According to GGA-PBE, the point defect Nb(W) in a sheet of WTe2 (8.33% Nb doping) has a density of states within about 0.4 eV of the Fermi energy of 0.229 states/eV per atom.

At the GGA-PBE level, S substituting for N in Fe3N (P6322) (1 in 6) shows a density of states within about 0.4 eV of the Fermi energy of 0.906 states/eV per atom, a spin polarization near E_F of -46.21 %, a total magnetization of the cell of 36.77 μB and a maximum site-projected spin moment of 2.103 μB.

At the r²SCAN level, Nb3Ti5Si8 (#65) shows a density of states within about 0.4 eV of the Fermi energy of 0.544 states/eV per atom.

At the LDA level, ordered W0.5Mo0.5Te2 (#6) (remark: doubtful: the k-mesh, or the interpolation on it, may be too coarse) shows a density of states within about 0.4 eV of the Fermi energy of 0.343 states/eV per atom.

At the r²SCAN level, Li substituting for Mg in MgLaGa (P31m) (1 in 9) shows a density of states within about 0.4 eV of the Fermi energy of 0.421 states/eV per atom.

According to GFN1-xTB (tight binding), the point defect Sb(Se) (site 1 of 6) in ordered PtS0.5Se1.5 (#156) (1/18 substitution) (remark: doubtful: the average over energy may be far from the value at the Fermi level itself, and can even change the other way) has a density of states within about 0.4 eV of the Fermi energy of 0.325 states/eV per atom.

According to GGA-PBE, the point defect V(N)^{0} (next to 2 Cr and 4 Ti) in TiCrN2 (#123) (32-atom supercell) has a density of states within about 0.4 eV of the Fermi energy of 0.446 states/eV per atom, a spin polarization near E_F of 11.92 %, a total magnetization of the cell of 20.32 μB and a maximum site-projected spin moment of 2.187 μB.

According to AM05, the point defect V(Ta)^{0} in ordered Ta0.5Nb0.5C (#187) (36-atom supercell) has a density of states within about 0.4 eV of the Fermi energy of 0.590 states/eV per atom.

According to WC, the point defect W(Hf) (site 5 of 5) in ordered Hf1.75Ti0.25CN (#25) (1/14 substitution) has a density of states within about 0.4 eV of the Fermi energy of 0.248 states/eV per atom.

At the r²SCAN level, Si3C (#12) shows a density of states within about 0.4 eV of the Fermi energy of 0.103 states/eV per atom.

At the SCAN level, a neutral C interstitial in C14 ZrAl2 (P63/mmc) (36-atom cell) shows a density of states within about 0.4 eV of the Fermi energy of 0.342 states/eV per atom.

At the LAK level, the point defect Ge(As) in Ga4N3As (#156) (1/4 substitution) shows a density of states within about 0.4 eV of the Fermi energy of 0.070 states/eV per atom.

At the GGA-PBEsol level, Th2Co3Au (#187) shows a density of states within about 0.4 eV of the Fermi energy of 1.143 states/eV per atom, a spin polarization near E_F of -2.35 % and a maximum site-projected spin moment of 0.788 μB.

At the r2SCAN+rVV10 level, the point defect Al(Sn) (site 3 of 3) in CuSn3O4 (#99) (8.33% Al doping) shows a density of states within about 0.4 eV of the Fermi energy of 0.113 states/eV per atom.

At the GFN1-xTB (tight binding) level, the point defect V(Si)^{0} (site 3 of 5) in ordered Sn0.25Si1.25Ge0.5C (#156) (36-atom supercell) shows a density of states within about 0.4 eV of the Fermi energy of 0.109 states/eV per atom.

At the GGA-PBE level, Ta10Ge3Si3 (Fmm2) shows a density of states within about 0.4 eV of the Fermi energy of 0.373 states/eV per atom.

At the LDA level, ordered Hf0.5Zr0.5Mo2 (#216) shows a density of states within about 0.4 eV of the Fermi energy of 0.600 states/eV per atom.

At the GGA-PBE level, TaMoN2 (P-3m1) shows a density of states within about 0.4 eV of the Fermi energy of 0.395 states/eV per atom, a VRH shear modulus G of 212.5 GPa, an E_VRH of 526.4 GPa, an elastic stiffness constant C11 of 541.2 GPa, an elastic stiffness constant C12 of 222.6 GPa and an elastic stiffness constant C13 of 187.2 GPa.

At the LDA level, TiIrSi2 (#26) shows a density of states within about 0.4 eV of the Fermi energy of 0.562 states/eV per atom.

At the GGA-PBEsol level, a nanosheet of BiTaSe4 shows a density of states within about 0.4 eV of the Fermi energy of 0.297 states/eV per atom.

According to RPBE, ordered Sn0.25Ge0.375Si0.375 (#156) has a density of states within about 0.4 eV of the Fermi energy of 0.059 states/eV per atom.

According to r2SCAN+D3(BJ), a neutral Hf vacancy in HfTeS2 (P21/m) (32-atom cell) (remark: doubtful) has a density of states within about 0.4 eV of the Fermi energy of 0.228 states/eV per atom.

At the GGA-PBE level, a neutral Sn vacancy in A15 Zr3Sn (Pm-3n) (32-atom cell) shows a density of states within about 0.4 eV of the Fermi energy of 1.256 states/eV per atom.

According to GGA-PBE, a sheet of ZrVS4 has a density of states within about 0.4 eV of the Fermi energy of 0.456 states/eV per atom, a spin polarization near E_F of 83.04 % and a maximum site-projected spin moment of 1.003 μB.